First-principles data

According to r²SCAN+rVV10 shifted to the HSE06 gap, LiPH2Se2 (C2/m) has a refractive index at 589 nm (along b) of 2.06, a refractive index at 589 nm (at 51° from a) of 2.11 and a refractive index at 589 nm (at 31° from c) of 2.50.
At the r²SCAN shifted to the HSE06 gap level, KCuCl2F (I4/mcm) shows a refractive index at 589 nm (across c) of 1.97 and a refractive index at 589 nm (along c) of 1.94.
According to r²SCAN shifted to the HSE06 gap, Li7Nb8O24 (P1) has a refractive index at 589 nm (at 32° from c) of 2.23, a refractive index at 589 nm (at 12° from a) of 2.29 and a refractive index at 589 nm (at 15° from b) of 2.51.
At the r²SCAN shifted to the HSE06 gap level, SrAg2TiS4 (I222) shows a refractive index at 589 nm (along a) of 3.02, a refractive index at 589 nm (along b) of 3.17 and a refractive index at 589 nm (along c) of 2.62.
According to r²SCAN+rVV10 shifted to the HSE06 gap, C10H18CaCl2F2N2O4 (P21) has a refractive index at 589 nm (at 30° from c) of 1.54, a refractive index at 589 nm (along b) of 1.59 and a refractive index at 589 nm (at 38° from a) of 1.60.
In the lab, VO2 (P21/c) shows a refractive index of 2.76 (at 3400 nm). At the r²SCAN+U shifted to the HSE06 gap level, vanadium dioxide(M1) (P21/c) shows a refractive index at 589 nm (at 49° from c) of 2.93, a refractive index at 589 nm (at 27° from a) of 3.17 and a refractive index at 589 nm (along b) of 3.25.
At the r²SCAN+rVV10 shifted to the HSE06 gap level, Er2TeSe2 (Immm) shows a refractive index at 589 nm (along a) of 3.09, a refractive index at 589 nm (along b) of 2.77 and a refractive index at 589 nm (along c) of 2.95.
At the r²SCAN shifted to the HSE06 gap level, NiHf2S4 (Cm) shows a refractive index at 589 nm (at 51° from a) of 3.81, a refractive index at 589 nm (at 23° from c) of 4.23 and a refractive index at 589 nm (along b) of 4.25.